Calculated properties

crystal, space group, case, method, result
Fe3Al2Si3, P-1, interstitial H, r²SCAN with HSE06 band edges, unpaired-electron count n_unp at a net charge of +1 0.00; unpaired-electron count n_unp at a net charge of 0 1
Be1 Hg1 Se2, Pna21, "interstitial beryllium (Be_i), Δμ at the growth limit of lowest defect ΔH_f", r²SCAN with HSE06 band edges, "formation energy (charge +2, Fermi level at VBM) 0.07 eV; formation energy (charge 0, Fermi level at VBM) 3.06 eV"